At the LAK level, InAl5SbAs5 (space group P3m1) (at 4 GPa) shows an optical absorption threshold at 10 per micron of 3.171 eV, a power reflection coefficient at 589 nm of 27.70 %, an index of refraction at 589 nm of 3.222, an extinction coefficient at 589 nm of 0.026, an index of refraction at 193 nm of 1.498 and an extinction coefficient at 193 nm of 2.748.

At the rev-vdW-DF2 level, MoCu2Se4 (space group I-42m) (shear strain of +3.6% between the [100] and [001] directions) shows an optical absorption threshold at 10 per micron of 1.443 eV, a power reflection coefficient at 589 nm of 40.06 %, an index of refraction at 589 nm of 3.782, an extinction coefficient at 589 nm of 1.540, an index of refraction at 193 nm of 2.124 and an extinction coefficient at 193 nm of 1.444.

According to r²SCANh, Cd5Mg2S5Se2 (space group Cm) has an optical absorption threshold at 10 per micron of 3.623 eV, a power reflection coefficient at 589 nm of 16.98 %, an index of refraction at 589 nm of 2.402, an extinction coefficient at 589 nm of 0.002, an index of refraction at 193 nm of 2.576 and an extinction coefficient at 193 nm of 1.561.

At the evGW0@r²SCAN level, HgPb5S3Te3 (space group P3m1) shows an optical absorption threshold at 10 per micron of 1.259 eV, a power reflection coefficient at 589 nm of 50.86 %, an index of refraction at 589 nm of 5.052, an extinction coefficient at 589 nm of 2.121, an index of refraction at 193 nm of 1.209 and an extinction coefficient at 193 nm of 1.568.

At the HSE06 level, CaSr2AsPO8 (space group R3m) shows an optical absorption threshold at 10 per micron of 7.506 eV, a power reflection coefficient at 589 nm of 7.179 %, an index of refraction at 589 nm of 1.732, an extinction coefficient at 589 nm of 0.000, an index of refraction at 193 nm of 1.979 and an extinction coefficient at 193 nm of 0.000.

According to TASK, SiSe2 (space group Ibam) (at 2 GPa) has an optical absorption threshold at 10 per micron of 4.386 eV, a power reflection coefficient at 589 nm of 15.39 %, an index of refraction at 589 nm of 2.291, an extinction coefficient at 589 nm of 0.000, an index of refraction at 193 nm of 2.619 and an extinction coefficient at 193 nm of 1.194.

According to r²SCAN, chalcopyrite CuBSe2 ((001) biaxial strain, ε = -1.5%) has an optical absorption threshold at 10 per micron of 2.716 eV, a power reflection coefficient at 589 nm of 30.03 %, an index of refraction at 589 nm of 3.425, an extinction coefficient at 589 nm of 0.001, an index of refraction at 193 nm of 2.707 and an extinction coefficient at 193 nm of 1.684.

According to r²SCAN+D3(BJ), MoW2S2Se2Te2 (space group P3m1) has an optical absorption threshold at 10 per micron of 1.471 eV, a power reflection coefficient at 589 nm of 36.80 %, an index of refraction at 589 nm of 3.826, an extinction coefficient at 589 nm of 0.961, an index of refraction at 193 nm of 1.777 and an extinction coefficient at 193 nm of 2.006.

Measurements on WSe2 (P63/mmc) find a refractive index of 4.5 (at 589 nm, only one index listed). According to r²SCAN, 2H-WSe2 has an optical absorption threshold at 10 per micron of 1.817 eV, a power reflection coefficient at 589 nm of 38.30 %, an index of refraction at 589 nm of 4.190, an extinction coefficient at 589 nm of 0.479, an index of refraction at 193 nm of 1.789 and an extinction coefficient at 193 nm of 2.376.

At the PBEsol level, ZrBi2Ag2O4Se2 (space group I4/mmm) ((001) biaxial strain, ε = +0.75%) shows an optical absorption threshold at 10 per micron of 1.535 eV, a power reflection coefficient at 589 nm of 36.61 %, an index of refraction at 589 nm of 3.883, an index of refraction at 193 nm of 1.850 and an extinction coefficient at 193 nm of 1.919.

According to HSE06, Sn3P4 (space group P-43m) ((111) biaxial strain, ε = +0.8%) has an optical absorption threshold at 10 per micron of 2.247 eV, a power reflection coefficient at 589 nm of 34.91 %, an index of refraction at 589 nm of 3.855, an extinction coefficient at 589 nm of 0.345, an index of refraction at 193 nm of 1.553 and an extinction coefficient at 193 nm of 2.665.

According to HSE06, SnAl2ZnO6 (space group R3) has an optical absorption threshold at 10 per micron of 5.869 eV, a power reflection coefficient at 589 nm of 8.362 %, an index of refraction at 589 nm of 1.814, an extinction coefficient at 589 nm of 0.000, an index of refraction at 193 nm of 2.062 and an extinction coefficient at 193 nm of 0.228.